{"formula": "BeZn3Se2Te2", "sg": "Pmm2", "xc": "r2SCAN", "ρ [g/cm^3]": 5.328, "mean NN distance [Å]": 2.470, "lattice parameter along the a axis [Å]": 4.077, "unit-cell edge length b [Å]": 4.089, "lattice parameter c [Å]": 11.56, "⟨dNN⟩ (Zn site, 4-fold coordination) [Å]": 2.538}
{"formula": "Al₂SeS", "sg": "R3m", "xc": "PBEsol", "remark": "without LO-TO splitting", "ω_max(Γ) [cm-1]": 395}
{"formula": "PtGe", "sg": "P4/nmm", "xc": "PBEsol", "bulk resistivity × MFP, c direction [10⁻¹⁶ Ω m²]": 20.73}
{"formula": "Na₄Ni₃Pd₃", "sg": "Cm", "xc": "r2SCAN", "remark": "doubtful", "modulus of rigidity (Hill average) [GPa]": 21.34, "modulus of elasticity (Hill average) [GPa]": 56.53, "highest Γ-point phonon frequency of the simulation cell [cm-1]": 290.5, "mixing energy relative to Na₂Pd₃ and Na₂Ni₃ in the Immm structure [meV/atom]": -7.255, "Voigt-Reuss-Hill Poisson ratio ν_VRH": 0.325, "longitudinal wave velocity of the polycrystalline aggregate [km s⁻¹]": 3.986}
{"formula": "BeHgS₂", "sg": "Cm", "case": "under biaxial strain of +1.5% in the (001) plane", "xc": "PBEsol", "mean atomic volume [Å3/atom]": 19.2}
{"formula": "TiGaSi", "sg": "Cmcm", "case": "under biaxial strain of +1.2% in the (001) plane", "xc": "PBEsol", "wavenumber of the lowest-lying optical phonon at the Brillouin zone centre (negative if imaginary) [cm-1]": 104.7}
{"formula": "In₂Ga₂STe₃", "sg": "Pm", "xc": "HSE06+D3(BJ)", "remark": "doubtful", "average electron effective mass [m_e]": 0.18}
{"formula": "NbTa₃", "sg": "Immm", "case": "at 8 gigapascals", "xc": "PET-OMAD-S (machine-learned potential)", "mean atomic volume [Å3/atom]": 16.9}
{"formula": "Mg₂Sc₃Cu", "sg": "P4/mmm", "xc": "MACE-MPA-0 (machine-learned potential)", "stiffness matrix element C44 [GPa]": 49.83, "Voigt-Reuss-Hill Poisson ratio ν_VRH": 0.294, "longitudinal wave velocity of the polycrystalline aggregate [km s⁻¹]": 5.243, "transverse sound velocity vt of the polycrystalline aggregate [km s⁻¹]": 2.831, "Debye temperature (elastic) [K]": 338.4}
{"formula": "La₂RuAg", "sg": "P2₁/m", "xc": "AM05", "density of states within about 0.4 eV of the Fermi energy [states/eV per atom]": 0.612}
{"formula": "AgInGeTe₄", "sg": "I-4", "xc": "PBEsol", "remark": "doubtful", "⟨ε∞⟩": 12.80, "direction-averaged n(0)": 3.578}
{"formula": "Ni₃IrCo₄", "sg": "C222", "xc": "PBEsol", "remark": "doubtful: it relaxed to a cell whose proportions differ from the given one's by over 8%", "density of states within about 0.4 eV of the Fermi energy [states/eV per atom]": 1.268, "spin polarization around the Fermi energy [%]": -42.00, "modulus of rigidity (Hill average) [GPa]": 122.8, "modulus of elasticity (Hill average) [GPa]": 315.3, "highest Γ-point phonon frequency of the simulation cell [cm-1]": 281.2, "maximum site-projected spin moment [μB]": 1.769}
{"formula": "CaMg2BiAs", "sg": "P3m1", "xc": "PET-OMAD-S (machine-learned potential)", "mean atomic volume [Å3/atom]": 26.1}
{"formula": "MgAgGaS₃", "sg": "Cm", "xc": "HSE06", "calculated Eg [eV]": 2.01}
{"formula": "ScHf₅", "sg": "P-62m", "xc": "r2SCAN", "formation energy per atom [eV/atom]": -0.01}
{"formula": "Mg₂GeSe₄", "sg": "Fd-3m", "case": "at 4.5 gigapascals", "measured": "Mg2GeSe4 (orthorhombic, Pnma) at ambient pressure: band gap 2.02 eV (single crystal)", "xc": "HSE06", "calculated Eg [eV]": 0.33}
{"formula": "RbLaPbF₆", "sg": "P3", "xc": "PBEsol", "Debye temperature (elastic) [K]": 257.0}
{"formula": "TaCu2Al", "sg": "P4/mmm", "xc": "SG4", "density of states within about 0.2 eV of the Fermi energy [states/eV per atom]": 0.696, "mean Fermi velocity ⟨vF⟩ [10⁵ m/s]": 3.534}
{"formula": "KTlBa₂Br₆", "sg": "R3", "xc": "HSE06", "calculated lowest direct bandgap [eV]": 5.216}
{"formula": "In₃Ga₂P₂Sb₃", "sg": "R3m", "case": "+1% [0001] uniaxial strain", "xc": "HSE06", "mean atomic volume [Å3/atom]": 29.1}
{"formula": "KTaP₂", "sg": "I-42d", "xc": "r2SCAN", "remark": "doubtful", "⟨ε∞⟩": 11.20, "direction-averaged n(0)": 3.346}
{"formula": "TiTaMnNi", "sg": "F-43m", "case": "-1% biaxial strain in the (001) plane", "xc": "r2SCAN+SOC", "density of states within about 0.2 eV of the Fermi energy [states/eV per atom]": 1.071, "mean Fermi velocity ⟨vF⟩ [10⁵ m/s]": 2.774, "strain energy [meV/atom]": 2.096, "half-trace of the in-plane stress tensor (compression negative) [GPa]": -2.468}
{"formula": "YBi3O2S4", "sg": "Cm", "xc": "PBEsol", "harmonic average of the effective mass of holes over crystal directions [m_e]": 0.754, "modulus of rigidity (Hill average) [GPa]": 27.52, "modulus of elasticity (Hill average) [GPa]": 73.65, "highest Γ-point phonon frequency of the simulation cell [cm-1]": 478.0, "Voigt-Reuss-Hill Poisson ratio ν_VRH": 0.338, "longitudinal wave velocity of the polycrystalline aggregate [km s⁻¹]": 3.988}
{"formula": "Ag₂InSnSb₂", "sg": "R3m", "xc": "WC", "density of states within about 0.2 eV of the Fermi energy [states/eV per atom]": 0.411}